Simulation summary

r2SCAN ΔSCF on r2SCAN+rVV10 geometries gives an O atom (in C10H10LaO3; bonded to O and C; one of 2 alike) of the adsorbed product of the step O-La(C5H5)2* + O3 → O-La(C5H5)(C5H5O3)* (earlier: LaCp3 binds at O-H and loses Cp as CpH) on (101) surface of α-cristobalite SiO₂ with a single-silanol density of 4.9 nm⁻² (surface concentration Γ = 0.61 nm⁻²) (remark: not checked against measurements; the product may have lower forms; less sure, as electrons probably drifted into a level that the hole pulls down) an O 1s binding energy shift relative to O bonded to O in gas-phase O₃ of -3.28 eV and a final-state contribution to the O 1s core-level shift relative to O bonded to O in gas-phase O₃ of -1.80 eV. r2SCAN+rVV10 predicts that the band of the antisymmetric N-H stretch of NH2 bonded to two Hf (2 modes per cell) at the reacting site before the step N-H* + MoO2Cl2 → N-MoO2Cl* + HCl on monoclinic HfO₂(001) surface after amination, with 3.8 bridging NH₂ per nm² and 3.8 bridging OH per nm² (lateral cell size 1.1 nm²) (remark: such values missed their lab check in r2SCAN+rVV10) has an intensity-weighted centroid of the harmonic frequencies of 3556 cm⁻¹, an anharmonic wavenumber estimated from a Morse potential of 3399 cm⁻¹ and a harmonic vibrational frequency upon H-to-D isotopic substitution of 2617 cm⁻¹.